Sc3NiAl5 (P-62m) by r2SCAN-L → density of states within about 0.2 eV of the Fermi energy 0.340 states/eV per atom
Ni3Co2Cu (P-3m1, trigonal) by PBEsol+SOC → density of states within about 0.2 eV of the Fermi energy 1.716 states/eV per atom, largest local magnetic moment (spin contribution) 1.754 μ_B, largest absolute orbital contribution to an atom's magnetic moment 0.113 μ_B
BaAuZn2 (R3m) by HISS → density of states within about 0.2 eV of the Fermi energy 0.404 states/eV per atom, average Fermi velocity 7.513 10⁵ m/s
CsNaIn2Si2 (P4mm) by HSE06 → density of states within about 0.2 eV of the Fermi energy 0.126 states/eV per atom